First-principles data

1. ruthenium (10-10) surface (hcp) with one carbon adatom in each surface cell, cleaved so that the top layer lies 0.78 Å above the next layer, surface cell of 92 Å²: PBEsol + Boltzmann transport (remark: the same calculation in r2SCAN missed its lab check) diffuse scattering fraction 1 - p (0 for specular scattering) 0.693, dρ/d(1/t) per surface in the thick-film limit, averaged over transport directions 4.70 μΩ cm nm, surface-scattering contribution to the resistivity–thickness product per surface, thick-film limit, current along [1-210] 5.82 μΩ cm nm, surface-scattering contribution to the resistivity–thickness product per surface, thick-film limit, current along [0001] 3.57 μΩ cm nm, effective diffuse-scattering area per defect 22.9 Å², excess ρ·t over the clean surface for a normalized defect density of 1 nm⁻² 1.56 μΩ cm nm
2. diamond-cubic germanium, substitutional P dopant paired with a substitutional C dopant, defect charge -1, lattice constants taken from experiment: DFT (r2SCAN) average Bader charge of 3 Ge atoms 2.6 Å from the defect center 0.46 e, average Bader charge of 3 Ge atoms 3.3 Å from the defect center 0.16 e, average Bader charge of 5 Ge atoms 3.9 Å from the defect center -0.01 e, average Bader charge of 3 Ge atoms 4.8 Å from the defect center -0.01 e, average Bader charge of 2 Ge atoms 4.9 Å from the defect center -0.01 e, average Bader charge of 3 Ge atoms 5.5 Å from the defect center -0.01 e
3. bare GaN(10-10), reaction Mg (adatom) + Ga (top layer) → Mg (top layer) + Ga (adatom) (incorporation of an adatom), 1.32 nm² simulation cell: ωB97M-V//r²SCAN+rVV10 (remark: not checked against measurements) incorporation energy (negative if favourable) -1.12 eV
4. one chromium atom on free-standing monolayer 1H-WSe2 with one tungsten vacancy, adsorption site on approach from below: r²SCAN+rVV10 net Bader charge of Cr 1.07 e, atomic moment of chromium by Hirshfeld analysis 1.57 μ_B, total spin moment M_tot 0 μ_B, nearest-neighbor Cr–Se distance 2.46 Å
5. MnP-type NiSi (110) twin boundary with P in place of Ni, solute concentration per unit boundary area: 1.47 nm⁻²: PBEsol + Landauer transport (remark: the same calculation in r2SCAN missed its lab check on pure metals' clean boundaries; may not be converged) segregation-induced change in GB specific resistance 0.46 fΩ m², AR 1.61 fΩ m², average reflection probability R 49.8 %, area-normalised Landauer conductance, G/A 0.3100 ×10¹⁵ S/m²
6. CH3CCHCCH2(ads) → CH2CCHCCH2(ads) + H(ads) on Al-terminated RuAl(100): r²SCAN+rVV10//rev-vdW-DF2 (remark: the same calculation in rev-vdW-DF2 missed its lab check) activation barrier relative to the adsorbed reactant 1.55 eV
7. the aqueous oxidation of the Ge-Si bond of GeH2(SiH3)-SiH3 (a cluster model of SiGe) by ClO⁻, 3 further explicit waters, etchant at 1 mol/L, one-step oxidation: LC-ωPBE-D3(BJ)/SMD//B3LYP-D4 (remark: this method missed its lab check; ωB97M-V's barriers for Ge and SiGe are far above those from measured etch rates) Δ‡G at 25 °C (greatest increase from the reactants or any preceding local minimum) 78.6 kJ mol⁻¹, log10 of the Eyring rate constant per bond (s⁻¹) at 25 °C and 1 M etchant -1.0
8. gaseous [ZnF2]2, name: zinc difluoride dimer: ωB97M-V//ωB97X-D3(BJ) (remark: probably too low, as the hole spreads too widely) vertical ionization energy 13.23 eV
9. the reaction SiH3Cl* → SiH2Cl* + H* on Ru/Si-terminated CsCl-type RuSi(110): r²SCAN+rVV10//rev-vdW-DF2 (remark: not checked against measurements) ΔEr (each adsorbed species calculated separately) 0.03 eV
10. gas-phase reaction Ru(chd)(CO)2 + B(OH)(OSiH3)2 → RuH(OB(OSiH3)2)(chd)(CO)2, second reactant: a molecular model of boron's hydroxyl; surface modeled: silica; chd: 1,3-cyclohexadiene: PW6B95-D3(BJ)//ωB97X-D3(BJ) (remark: not checked against measurements) Δ‡H at 298 K (singlet PES, referenced to separated reactants) 84.3 kJ mol⁻¹
11. amorphous WO3 with an OH density of 4.1 nm⁻², as a model of native W oxide, reaction butanal → C4H7O* + H* (as an enolate), at a gas pressure of 10 Pa, in a 1.46 nm² simulation cell: transition-state theory on ωB97M-V//r²SCAN+rVV10 (remark: r2SCAN+rVV10 missed its lab check on sticking probabilities; a lower path may exist; one patch of a glass that a learned potential made; the product can fall back, so it assumes a further step that takes 1 s; with estimated vibrations) base-10 logarithm of the per-site net rate in s⁻¹ at 150 °C, assuming no competing reactions -16.0, base-10 logarithm of the per-site net rate in s⁻¹ at 250 °C, assuming no competing reactions -15.8, base-10 logarithm of the per-site net rate in s⁻¹ at 350 °C, assuming no competing reactions -15.6, base-10 logarithm of the per-site net rate in s⁻¹ at 450 °C, assuming no competing reactions -15.5
12. wurtzite GaN with Zn on 8.33% of the cation sites and Nb on 4.17% of the cation sites, stress-free, one quasi-random Ga42Zn4Nb2N48 cell, uniform polarization reversal through the layered hexagonal structure: r²SCAN+rVV10 V/N_cation at the transition state 22.51 Å^3, (c/a)_TS 1.427, theoretical E_gap (at the transition state) 1.81 eV